* gaseous FeBr2(CO)2⁺, sextet, cation of: dibromodicarbonyliron: ωB97X-D3(BJ) (remark: a ground state's spin is unsure) zero-point vibrational energy (ZPVE) 0.453 eV, lowest harmonic vibrational frequency 35 cm-1, highest harmonic frequency 2355 cm-1
* gaseous TiH2F⁺, triplet, rearranged, cation of: fluorodihydridotitanium: ωB97X-D3(BJ) zero-point vibrational energy (ZPVE) 0.430 eV
* gaseous W(iPr)Cl5, name: pentachloro(isopropyl)tungsten: ωB97X-D3(BJ) zero-point vibrational energy (ZPVE) 2.763 eV
* gaseous Cu(acac)(PF3), name: (acetylacetonato)(trifluorophosphine)copper: ωB97X-D3(BJ) zero-point vibrational energy (ZPVE) 3.372 eV
* gaseous Hf(NEtMe)4, name: tetrakis(ethylmethylamido)hafnium (TEMAH): ωB97X-D3(BJ) zero-point vibrational energy (ZPVE) 12.031 eV
* gaseous WO2Cl2⁺, doublet, cation of: dichlorodioxotungsten: ωB97X-D3(BJ) zero-point vibrational energy (ZPVE) 0.223 eV, lowest harmonic vibrational frequency 125 cm-1, highest harmonic frequency 1047 cm-1
* gaseous GeCl3(acac), name: (acetylacetonato)trichlorogermane: ωB97X-D3(BJ) zero-point vibrational energy (ZPVE) 3.230 eV
* gaseous SiCpH⁻, doublet, rearranged, anion of: (cyclopentadienyl)hydridosilicon: ωB97X-D3(BJ) zero-point vibrational energy (ZPVE) 2.421 eV
* gaseous cod⁺, doublet, cation of: 1,5-cyclooctadiene: ωB97X-D3(BJ) zero-point vibrational energy (ZPVE) 4.901 eV
* gaseous SiMe(SiH3), name: methyl(silyl)silicon: ωB97X-D3(BJ) zero-point vibrational energy (ZPVE) 1.649 eV
* gaseous Ta(NH2)⁺, quartet, cation of: amidotantalum: ωB97X-D3(BJ) (remark: a ground state's spin is unsure) zero-point vibrational energy (ZPVE) 0.652 eV
* gaseous ZnCl(StBu)⁻, doublet, anion of: (tert-butanethiolato)chlorozinc: ωB97X-D3(BJ) zero-point vibrational energy (ZPVE) 3.396 eV
* gaseous InMe2(OtBu)⁻, doublet, anion of: (tert-butoxo)dimethylindium: ωB97X-D3(BJ) zero-point vibrational energy (ZPVE) 5.287 eV
* gaseous WF2Cl4, name: tetrachlorodifluorotungsten: ωB97X-D3(BJ) zero-point vibrational energy (ZPVE) 0.283 eV, lowest harmonic vibrational frequency 83 cm-1, highest harmonic frequency 700 cm-1
* gaseous Ni(O)H⁻, triplet, anion of: hydridooxonickel: ωB97X-D3(BJ) zero-point vibrational energy (ZPVE) 0.190 eV
* gaseous SFCl⁺, doublet, cation of: chlorofluorosulfur: ωB97X-D3(BJ) zero-point vibrational energy (ZPVE) 0.122 eV
* gaseous IrCp⁻, quartet, anion of: (cyclopentadienyl)iridium: ωB97X-D3(BJ) zero-point vibrational energy (ZPVE) 2.237 eV
* gaseous Zn(OAc)2, name: bis(acetato)zinc: ωB97X-D3(BJ) zero-point vibrational energy (ZPVE) 2.807 eV
* gaseous Si(NH2)2, name: diamidosilicon: ωB97X-D3(BJ) zero-point vibrational energy (ZPVE) 1.432 eV, lowest harmonic vibrational frequency 311 cm-1, highest harmonic frequency 3702 cm-1
* gaseous SnHEt2, name: diethylhydridotin: ωB97X-D3(BJ) zero-point vibrational energy (ZPVE) 3.721 eV
* gaseous SiEt(OMe)2⁻, singlet, anion of: ethyldimethoxosilicon: ωB97X-D3(BJ) zero-point vibrational energy (ZPVE) 4.056 eV
* gaseous Mo(CO)3(NH3)⁺, doublet, cation of: amminetricarbonylmolybdenum: ωB97X-D3(BJ) zero-point vibrational energy (ZPVE) 1.729 eV
* gaseous Se(iPr)⁺, triplet, cation of: isopropylselenium: ωB97X-D3(BJ) zero-point vibrational energy (ZPVE) 2.543 eV
* gaseous SiH2Br, name: bromosilyl radical: ωB97X-D3(BJ) zero-point vibrational energy (ZPVE) 0.446 eV
* gaseous SiH3Cl⁻, doublet, anion of: chlorosilane: ωB97X-D3(BJ) (remark: the ion is at best metastable) zero-point vibrational energy (ZPVE) 0.617 eV, lowest harmonic vibrational frequency 199 cm-1, highest harmonic frequency 2139 cm-1
* gaseous Mo(NtBu)2, name: bis(tert-butylimido)molybdenum: ωB97X-D3(BJ) (remark: a ground state's spin is unsure) zero-point vibrational energy (ZPVE) 6.923 eV
* gaseous TaBr4⁻, triplet, anion of: tantalum tetrabromide: ωB97X-D3(BJ) zero-point vibrational energy (ZPVE) 0.073 eV, lowest harmonic vibrational frequency 28 cm-1, highest harmonic frequency 247 cm-1
* gaseous HC3N, name: cyanoacetylene: ωB97X-D3(BJ) zero-point vibrational energy (ZPVE) 0.752 eV, lowest harmonic vibrational frequency 241 cm-1, highest harmonic frequency 3474 cm-1
* gaseous SnCl2(AsH3)⁺, doublet, cation of: (arsine)dichlorotin: ωB97X-D3(BJ) zero-point vibrational energy (ZPVE) 0.748 eV, lowest harmonic vibrational frequency 52 cm-1, highest harmonic frequency 2398 cm-1
* gaseous MoSF4, name: tetrafluorosulfidomolybdenum: ωB97X-D3(BJ) zero-point vibrational energy (ZPVE) 0.317 eV, lowest harmonic vibrational frequency 124 cm-1, highest harmonic frequency 726 cm-1